{"compound": "surface reaction HCOOH* → HCO* + OH* on the (10-15) facet of Ru precovered with 1.2 1,3-CHD nm⁻²", "system": "1.69 nm² cell, chd: 1,3-cyclohexadiene", "method": "rev-vdW-DF2", "remark": "not checked against measurements", "reaction energy (each species adsorbed separately) [eV]": -0.83}
{"compound": "Ga7AlAs8", "space_group": "F-43m, cubic", "system": "substitutional Pb impurity at the Al site (Pb(Al)), atomically ordered alloy", "method": "hybrid DFT (HSE06)", "remark": "this method missed its lab check", "highest stable charge [e]": 1, "lowest stable charge [e]": 0.00}
{"compound": "the reaction Pt(CH2CHCH2)2(g) + SiH3N(CH3)2(g) → PtSi(s) + 2 CH3CHCH2(g) + CH3NCH2(g) + H2(g)", "method": "r²SCAN+rVV10//rev-vdW-DF2", "remark": "this method missed its lab check, putting depositions too far uphill", "electronic reaction energy [eV]": -1.95, "reaction free energy with each gas at 1 bar (200 °C) [eV]": -3.46, "reaction free energy with each gas at 1 bar (300 °C) [eV]": -3.76, "reaction free energy with each gas at 1 bar (400 °C) [eV]": -4.05}
{"compound": "reaction chd* → cyclo[CH2CHCHCHCHCH]* + H* on Mo(110) precovered with 5.3 Br per nm²", "system": "1.12 nm² cell, chd: 1,3-cyclohexadiene", "method": "RPBE//rev-vdW-DF2", "remark": "the layer rearranges into a higher form than its reference, and a lower one may exist; the reactant is unbound in this method, so this means little", "activation barrier from the adsorbed reactant [eV]": 0.29}
{"compound": "bare, distorted (100) surface of cubic TaN", "system": "surface Ta atom (bonded to 5 N, and to O of the adsorbate; 0.6 Å below the adsorbate-free surface's top heavy atom; one of 2 alike) beside intact adsorbed EtCOOH, θ = 0.65 nm⁻²", "method": "PBEsol ΔSCF on r²SCAN+rVV10 geometries", "remark": "its lab check passed, but had no case like this; the thin slab distorts; the surface is metastable, as it has a lower form; the slab is probably too thin, so it may be 0.4 eV off; its calibration, in a metal, may not carry over; at best metastable, as a reacted form is lower", "core-level Ta 4f7/2 binding energy (from the Fermi level, calibrated to one measured line) [eV]": 23.72}
{"compound": "corundum (Al2O3)", "system": "O-Ga pair (O(i)–Ga(Al)), charge +1, spin 1/2, about C1 symmetry, nucleus: Al with 6 O at 1.76 to 1.96 Å, 1.77 Å from the atom with the most spin", "method": "hybrid DFT (HSE06)", "remark": "the isotropic part lacks core polarization", "principal ²⁷Al hyperfine value (smallest in size) [MHz]": -13.4, "principal ²⁷Al hyperfine value (middle in size) [MHz]": -18.5, "principal ²⁷Al hyperfine value (largest in size) [MHz]": -19.2}
{"compound": "reaction Cu(P(CH3)3)(Cp)* → Cu(cyclo[CCHCHCHCH])(P(CH3)3)* + H* on Al-terminated θ-CuAl2(001) precovered with 6.0 C2H5 per nm²", "system": "slab area 1.83 × 10⁻¹⁴ cm² per cell", "method": "optB88-vdW//rev-vdW-DF2", "remark": "the same calculation in rev-vdW-DF2 missed its lab check on clean surfaces' barriers; the barrier may be too high, as the path starts above the reactants' lowest state; the surface itself rearranges; the layer rearranges into a higher form than its reference, and a lower one may exist; the search may have missed a lower arrangement of the layer", "energy of the transition state relative to the gas-phase reactant [eV]": 2.28}
{"compound": "Ta", "space_group": "Im-3m, cubic", "system": "shear plane (123), shear direction [-1-11], remaining stresses zero", "method": "DFT (r2SCAN)", "remark": "past the first instability in r2SCAN", "strain normal to the plane (at 17.5% shear strain) [%]": 0.8, "strain normal to the plane (at 19.8% shear strain) [%]": 1.0, "strain normal to the plane (at 21% shear strain) [%]": 1.2, "strain normal to the plane (at 22.8% shear strain) [%]": 1.3, "strain normal to the plane (at 24.5% shear strain) [%]": 1.5}
{"compound": "a-In-Zn-O (cation ratio In:Zn = 1:2)", "system": "Zn atom (bonded to 4 O at 1.92 to 2.07 Å) (the lower in coupling of 2 such), no defects, quench #4", "method": "r²SCAN with semicore states", "remark": "such values missed their lab check; a learned potential made the glass", "quadrupole coupling C_Q of ⁶⁷Zn [MHz]": -23.4}
{"compound": "formation of CHOH* and O* from HCOOH* on the Ir(111) slab with EtCp preadsorbed at a surface density of 1.9 nm⁻²", "system": "slab area 1.61 × 10⁻¹⁴ cm² per cell", "method": "RPBE//rev-vdW-DF2", "remark": "not checked against measurements", "reaction energy (each species adsorbed separately) [eV]": 0.69}
{"compound": "atomic H adsorbed on Si-terminated C54-TiSi2(111) precovered with 6.6 I per nm²", "system": "slab area 1.36 × 10⁻¹⁴ cm² per cell", "method": "rev-vdW-DF2", "remark": "this method missed its lab check on clean surfaces; the surface itself rearranges", "formation energy (against H2(g)) [eV]": -0.08, "change in adsorption energy from the clean surface (positive if weaker) [eV]": 0.18}
{"compound": "W2N", "space_group": "I41/amd", "system": "free-standing 0.64 nm thick (100) film, 3 atomic layers, 300 K, current along [010]", "method": "RPBE on rescaled r²SCAN geometries", "remark": "not checked against measurements", "ballistic conductance per width (Fermi level shifted by -0.2 eV) [G₀/nm]": 4.93, "ballistic conductance per width (Fermi level shifted by -0.1 eV) [G₀/nm]": 5.62, "ballistic conductance per width (Fermi level shifted by +0.1 eV) [G₀/nm]": 5.13, "ballistic conductance per width (Fermi level shifted by +0.2 eV) [G₀/nm]": 5.89}
{"compound": "MoSe2", "space_group": "P6_3/mmc, hexagonal", "system": "(0001) cleavage, 2H structure, cleaved at a 3.24 Å interplanar gap, exposing selenium on both faces", "method": "r²SCAN+rVV10", "traction (at a rigid opening of 0.15 Å) [GPa]": 0.84, "traction (at a rigid opening of 0.3 Å) [GPa]": 1.33, "traction (at a rigid opening of 0.45 Å) [GPa]": 1.59, "traction (at a rigid opening of 0.6 Å) [GPa]": 1.68, "traction (at a rigid opening of 0.67 Å) [GPa]": 1.70, "traction (at a rigid opening of 0.8 Å) [GPa]": 1.66}
{"compound": "oxidative addition IrCl(CO)3(g) + CH4(g) → IrH(CH3)Cl(CO)3(g)", "method": "ωB97M-V//ωB97X-D3(BJ)", "Eckart tunneling factor at the highest transition state (100 °C)": 2, "Eckart tunneling factor at the highest transition state (200 °C)": 1.5, "Eckart tunneling factor at the highest transition state (300 °C)": 1.3, "Eckart tunneling factor at the highest transition state (400 °C)": 1.2}
{"compound": "β-Ga2O3", "system": "H-Li pair (H(i)–Li(Ga)), gallium site having 4 oxygen neighbours, mean distance 1.84 Å, excess of spin-up over spin-down worth 2 μB at charge +1 and 1 μB at charge 0", "method": "r²SCAN + one-dimensional multiphonon theory with HSE06 coupling", "remark": "the host also self-traps holes; from an extrapolated curve; such values missed their lab check badly, and real capture can be far faster", "direct multiphonon capture cross-section at 300 K (hole capture at charge 0) [cm²]": 2.9e-16}
{"compound": "Sc–O bond cleavage in Sc(OH)F(H2O)-OSc(OH)2(H2O) (a cluster model of Sc2O3) by HF in aqueous solution", "system": "3 extra explicit H2O, [etchant] = 1 M, incoming ligand coordinates to the metal first", "method": "LC-ωPBE-D3(BJ)/SMD//B3LYP-D4", "remark": "this method missed its lab check; includes the metal's uptake of water; the metal may hold too few waters; forms with a further bridge, which can be much lower, were left out", "Gibbs energy of the reactant complex relative to the separated reactants (25 °C) [kJ/mol]": -86.6, "Gibbs energy of the first transition state relative to the separated reactants (Sc-F forms, 25 °C) [kJ/mol]": -65.6, "Gibbs energy of the intermediate relative to the separated reactants (with the bond whole and a new group other than water on the metal, 25 °C) [kJ/mol]": -126.5, "Gibbs energy of the second transition state relative to the separated reactants (Sc-O breaks, 25 °C) [kJ/mol]": -81.1, "Gibbs energy of the product complex relative to the separated reactants (25 °C) [kJ/mol]": -96.8}
{"compound": "the gas-phase protolysis WOF4 + CH3CH2OH → WO(CH3CH2O)F3 + HF", "method": "transition-state theory with Eckart tunneling on r²SCAN-D4//ωB97X-D3(BJ)", "remark": "the same calculation in ωB97M-V missed its lab check on rates; overstated, as the saddle lies below the reactants", "log10 of the rate constant in cm³ molecule⁻¹ s⁻¹ (100 °C, high-pressure limit)": -13.2, "log10 of the rate constant in cm³ molecule⁻¹ s⁻¹ (200 °C, high-pressure limit)": -13.5, "log10 of the rate constant in cm³ molecule⁻¹ s⁻¹ (300 °C, high-pressure limit)": -13.7, "log10 of the rate constant in cm³ molecule⁻¹ s⁻¹ (400 °C, high-pressure limit)": -13.8}
{"compound": "monoclinic ZrO2", "system": "substitutional Pt impurity at the Zr site (Pt(Zr)), spin magnetic moments of 1 and 0 μB in charge states -3 and -4, respectively, metastable in charge state -4", "method": "DD-r²SCAN + one-dimensional multiphonon theory with HSE06 coupling", "remark": "one charge is never the lowest (negative U); it has rearranged away from the named sites; a lower electronic state was found; the repulsion is overstated; such values missed their lab check badly, and real capture can be far faster", "direct multiphonon capture cross-section at 300 K (electron capture at charge -3) [cm²]": 3.2e-21}
{"compound": "elementary step SiH4* → SiH3* + H* on the Si termination of TaSi2(10-12) at 19.6 nm⁻² F precoverage", "system": "slab area 1.53 × 10⁻¹⁴ cm² per cell", "method": "RPBE//rev-vdW-DF2", "remark": "the layer has a lower arrangement that the search missed; the surface itself rearranges; may include a further rebuilding of the surface; only an estimate, as no saddle converged; a reactant or product has no intact minimum; it binds differently on the clean surface", "energy of the transition state less that on the clean surface, both relative to the gas [eV]": 3.10}
{"compound": "SiO2 on 4H-SiC(1-100)", "system": "C atom (bonded to 4 Si at 1.89 to 1.99 Å; 3.0 Å from the defect's centre; 1.9 Å into the 4H-SiC from the interface) at a C vacancy (charge 0; 3.7 Å into the 4H-SiC from the interface) in a stack", "method": "r²SCAN ΔSCF on HSE06 geometries", "remark": "atoms' shifts narrowly missed their lab check; one small model of the interface", "core-level C 1s binding-energy shift (relative to the mean line inside the 4H-SiC without the defect) [eV]": 0.31}
{"compound": "a-Ga-Zn-O (cation ratio Ga:Zn = 1:5)", "system": "O atom (bonded to 1 Ga and 3 Zn; 2.55 Å from the defect) (the lower in coupling of 2 such) at an O vacancy with one H 2.4 Å away (charge -1; as H on metal; the missing O was bonded to 4 Zn; the metals nearest to the vacant site are Zn at 1.6 Å, Zn at 1.6 Å, Zn at 1.8 Å, Zn at 2.3 Å and Zn at 3.2 Å)", "method": "DFT (r2SCAN)", "remark": "such values missed their lab check; a learned potential made the glass; the structure isn't a minimum in HSE06; it may ionize in a larger cell; metals trap two of the electrons, and in HSE06 such forms are almost never as stable as charge +1", "quadrupole coupling C_Q of ¹⁷O [MHz]": 2.63, "field-gradient asymmetry η": 0.33}
{"compound": "second intermediate in the aqueous cleavage of the Ge-N bond of GeF3-NHGe(OH)3 (a cluster model of the oxidised surface of a nitride of Ge) by HF", "system": "3 further explicit waters, etchant at 1 mol/L, associative path; at this point: adduct", "method": "ωB97M-V/SMD//B3LYP-D4", "Ge-N Wiberg bond order (bond to the leaving group)": 0.63, "intrinsic atomic orbital charge on the central Ge [e]": 1.89, "intrinsic atomic orbital charge on the leaving N [e]": -0.92, "Ge-O Wiberg bond order (new bond)": 0.48}
{"compound": "near-interface N vacancy in Si3N4/Si(001)", "system": "within non-crystalline Si3N4, 3.7 Å from interface no. 1", "method": "HISS", "remark": "one site in one model; shallow levels aren't counted", "stable charge with the Fermi level at the VBM of Si [e]": 1, "stable charge with the Fermi level at the CBM of Si [e]": -1}
{"compound": "single layer of NbOI2-type NbOI2", "system": "+1% in-plane biaxial strain, relaxed starting from a polar phase", "method": "DFT (LDA)", "remark": "the same calculation in r2SCAN+rVV10 missed its lab check", "polar displacement of the metals along the metal-oxygen chain axis [Å]": 0.058}
{"compound": "WC", "space_group": "P-6m2", "system": "K on W's site", "method": "DFT (r2SCAN)", "remark": "not checked against measurements; may not be converged with the cell's size", "solution energy (against bulk K and bulk W) [eV]": 11.17}
{"compound": "amorphous In-Zn oxide (In:Zn = 1:3)", "system": "Zn atom (bonded to 4 O at 1.96 to 2.05 Å), defect-free, quenched sample 6", "method": "LAK on r²SCAN geometries", "remark": "such values missed their lab check; a learned potential made the glass", "quadrupole coupling C_Q of ⁶⁷Zn [MHz]": 15.9}
{"compound": "monoclinic HfO2", "space_group": "P21/c", "system": "Lu on Hf's site next to S on O's site, charge 0, spin 1/2, on the O site with 3 Hf at a mean 2.08 Å, about C1 symmetry, nucleus: O with 3 Hf at 2.08 to 2.15 Å, 2.57 Å from the atom with the most spin", "method": "DD-PBE0 on HSE06 geometries", "remark": "this charge is never the stable one", "isotropic ¹⁷O hyperfine coupling a [MHz]": -6.92, "axial ¹⁷O hyperfine coupling b (A∥ = a + 2b) [MHz]": -5.08, "quadrupole coupling eQVzz/h of ¹⁷O [MHz]": -1.36, "net spin on the atom (in its Voronoi cell) [electrons]": 0.030}
{"compound": "clean (2 × 1) Si(001) surface", "system": "band of the bend of SiH bonded to three Si (2 modes per cell) at the reacting site after the step Ge2H6(g) → Ge2H5* + H* (at neighbouring atoms of two dimers in one row (bare Si and bare Ge)), computational cell 2.4 nm² in area", "method": "rev-vdW-DF2", "remark": "not checked against measurements; the product may have lower forms", "infrared intensity (per cell, field normal to the surface) [km/mol]": 0.2}
{"compound": "a-In-Zn-O (cation ratio In:Zn = 1:1)", "system": "O atom (bonded to 4 Zn; 3.19 Å from the defect) at an O vacancy holding one H (charge +1; as H on metal; the missing O was bonded to 1 In and 2 Zn; nearest metals Zn at 1.7 Å, Zn at 1.9 Å, In at 2.2 Å, Zn at 3.3 Å and Zn at 3.5 Å)", "method": "DFT (r2SCAN)", "remark": "such values missed their lab check; a learned potential made the glass", "quadrupole coupling C_Q of ¹⁷O [MHz]": -2.41, "field-gradient asymmetry η": 0.81}
{"compound": "a-In-Ga-O (cation ratio In:Ga = 2:1)", "system": "O atom (bonded to 3 In and 1 Ga at 1.93 to 2.41 Å), no defects, quench #4", "method": "LAK on r²SCAN geometries", "remark": "such values missed their lab check; a learned potential made the glass", "quadrupole coupling C_Q of ¹⁷O [MHz]": -2.49}
{"compound": "amorphous In-Ga oxide (In:Ga = 1:2)", "system": "O atom (bonded to 3 In; 3.24 Å from the defect) at an O vacancy (charge +2; the missing O was bonded to 1 In and 2 Ga; nearest metals Ga at 2.4 Å, In at 2.5 Å, Ga at 2.5 Å, In at 3.1 Å and Ga at 3.6 Å)", "method": "LAK on r²SCAN geometries", "remark": "such values missed their lab check; a learned potential made the glass; includes a lasting rearrangement of the glass", "quadrupole coupling C_Q of ¹⁷O [MHz]": -3.07}
{"compound": "unsupported 8-cation-layer Hf0.5Zr0.5O2 (110) slab cleaved from the monoclinic P21/c phase", "system": "layered Hf/Zr ordering, 1 adsorbed HCl per face, 38 Å² surface cell", "method": "one-shot HSE06 on r²SCAN+rVV10 orbitals and geometries", "remark": "not checked against measurements; sensitive to the arrangement of H", "change in ionisation energy from the bare film (from the bulk band edge, mean of both faces) [eV]": 2.02}